| formula | symmetry | case | functional | remark | result |
|---|---|---|---|---|---|
| baddeleyite (ZrO2) | - | O self-interstitial (O_i), N↑ − N↓ equivalent to 0 μB at q = +2 and 1 μB at q = +1 | r2SCAN | one charge is never the lowest (negative U); such values missed their lab check | 1D effective phonon energy ħΩ, charge +2, +2/+1 CCD 48 meV; reorganisation energy λ for q = +1, starting at the q = +2 equilibrium geometry 3.33 eV; Huang–Rhys S of the final charge state +1 after a vertical transition at the geometry of charge state +2 100; 1D effective phonon energy ħΩ, charge +1, +2/+1 CCD 30 meV |
| monoclinic InGaZnO4 | No. 10 | Li substituting for Zn paired with Si substituting for Ga (Li_Zn–Si_Ga), cation-ordered cell, M = 1 μB at charge +1, M = 0 μB at charge 0 | DD-r2SCAN | such values missed their lab check | 1D effective phonon energy ħΩ, charge +1, +1/0 CCD 26 meV; reorganisation energy λ for q = 0, starting at the q = +1 equilibrium geometry 1.53 eV; Huang–Rhys S of the final charge state 0 after a vertical transition at the geometry of charge state +1 45; 1D effective phonon energy ħΩ, charge 0, +1/0 CCD 31 meV; full width at half maximum of the emission band at 0 K for electron capture at charge +1 0.48 eV |
| HfO2 | Pca21 | interstitial O, net spin 0 μB at charge +2 and 1 μB at charge +1, in a metastable form at charge +2 | HSE06 | one charge is never the lowest (negative U); one vibration describes it poorly; such values missed their lab check | 1D effective phonon energy ħΩ, charge +2, +2/+1 CCD 52 meV; Huang–Rhys S of the final charge state +1 after a vertical transition at the geometry of charge state +2 170; 1D effective phonon energy ħΩ, charge +1, +2/+1 CCD 25 meV; full width at half maximum of the emission band at 0 K for electron capture at charge +2 0.98 eV |